| crystal | space group | theory | mean Ag–neighbor distance (6 nearest neighbors) [Å] | mean Cu–neighbor distance (6 nearest neighbors) [Å] |
|---|---|---|---|---|
| monoclinic Ba2CuAgF12 | #12 | r2SCAN | 1.963 | 1.854 |